Simulation summary

Ca2Pt3Sn5 (space group Cmc21), (100) surface by DFT (r2SCAN) => surface energy 0.90 J/m2